{"compound": "wurtzite InAs", "space_group": "P63mc", "system": "uniaxial [11-20] strain of -1%", "method": "LDA", "min. optical phonon freq. at Γ (imag. as negative) [cm-1]": 38.45}
{"compound": "H3SBr", "space_group": "R3m", "system": "uniaxial [1-100] strain of +3%", "method": "BEEF-vdW", "remark": "doubtful: it relaxed to a cell whose proportions differ from the given one's by over 8%; without LO-TO splitting", "highest Γ-point phonon frequency [cm-1]": 2191}
{"compound": "ordered Al0.75Ga0.25Sb", "space_group": "P-43m", "method": "r2SCAN", "formation enthalpy [eV/atom]": -0.3}
{"compound": "VNbMoP3", "space_group": "R3", "method": "SOGGA", "density of states within about 0.2 eV of the Fermi energy [states/eV per atom]": 0.479}
{"compound": "MgGeP2O8", "space_group": "C2/m", "system": "uniaxial [001] strain of -2%", "method": "r2SCAN", "ε(0)": 8}
{"compound": "RbCO3", "space_group": "R-3c", "system": "-2.4% (11-20) biaxial strain", "method": "PBEsol", "remark": "doubtful: the result may have an error that comes from the set-up or the analysis; without LO-TO splitting", "highest Γ-point phonon frequency [cm-1]": 1438}
{"compound": "YScIn2N4", "space_group": "C2/m", "system": "-1.2% (001) biaxial strain", "method": "DD-PBE0", "calculated Eg^dir [eV]": 2.903}
{"compound": "CaAg2S2", "space_group": "I41/amd", "method": "PBEsol", "c33 [GPa]": 135.2, "c44 [GPa]": 15.81, "VRH Poisson's ratio": 0.328, "polycrystalline P-wave velocity [km s⁻¹]": 3.893, "S-wave velocity of the polycrystalline material [km s⁻¹]": 1.968, "θD from the mean sound velocity [K]": 239.2}
{"compound": "RaBe2As2", "space_group": "I4/mmm", "method": "PBEsol", "average volume per atom [A^3/atom]": 20}
{"compound": "Fe8B3C", "space_group": "P422", "method": "SCAN", "magnetization M [Bohr magnetons per atom]": 1.5}
{"compound": "RbY2InS4", "space_group": "P-6m2", "system": "-2% biaxial strain in the (11-20) plane", "method": "PBEsol", "ε(0)": 16}
{"compound": "TaNbSi2C4", "space_group": "P3m1", "system": "-4.5% biaxial strain in the (10-10) plane, other dimensions held", "method": "PET-OMat-S (machine-learned potential)", "remark": "without LO-TO splitting", "highest Γ-point phonon frequency [cm-1]": 823}